cubic MoNi3 in Pm-3n was studied in DFT-HSE06, where its bulk modulus K equals 252 GPa.
Within MACE-MPA-0+D3(BJ) (machine-learned potential), trigonal BaZnPH in P3m1 is found to have a bulk modulus K of 58 GPa.
Within PET-MAD-S 1.6 (machine-learned potential), tetragonal Y3ZnCu2 in P4/mmm is found to have a bulk modulus K of 67 GPa.
orthorhombic P2OS2 in Cmc21 was studied in rVV10, where its bulk modulus K equals 23 GPa.
hexagonal Na3Ba3AsSb2 in P-62m was studied in rVV10, where its bulk modulus K equals 29 GPa.
Rh2CdIn3 in Fmmm was studied in DFT-PBEsol, where its bulk modulus K equals 109 GPa.
trigonal BaZn2MgSi2O8 in P-3 was studied in rigid-ion Morse (force field), where its bulk modulus K equals 114 GPa.
Y2Au2Ga in Cmmm was studied in MACE-MPA-0 (machine-learned potential), where its bulk modulus K equals 72 GPa.
Within MACE-MPA-0 (machine-learned potential), Ga4AlP3As2 in Imm2 is found to have a bulk modulus K of 80 GPa.
Within DFT-HSE06, Sc2AlSiGe in Imm2 is found to have a bulk modulus K of 99 GPa.
cubic MgZrIrCo in F-43m was studied in HSE12, where its bulk modulus K equals 175 GPa.
Within PET-OMat-S (machine-learned potential), tetragonal CaPdNiP2 in I-4m2 is found to have a bulk modulus K of 112 GPa.